Calculated properties

Formula; Symmetry; Theory; Mean distance from the Pd site to its 10 nearest neighbours [Å]
Pd2GeSi; P21/m; DFT (PBEsol); 2.688
monoclinic GeNiPdSi; Pm; DFT (PBE); 2.687
monoclinic Ge3PdPt3Si; Pm; DFT (PBEsol); 2.727
monoclinic GeNi3PdSi3; Pm; DFT (PBE); 2.620
monoclinic palladium nickel silicide (PdNi3Si4); Pm; r2SCAN meta-GGA; 2.574
monoclinic ordered PtPdGe0.5Si1.5; Pm; DFT (PBEsol); 2.671
monoclinic CoGePd3Si3; Pm; DFT (PBEsol); 2.644
Pd4SiGe3; Pm; DFT (PBE); 2.748
monoclinic hafnium palladium nickel silicide (HfPd2NiSi4); Pm; r2SCAN meta-GGA; 2.729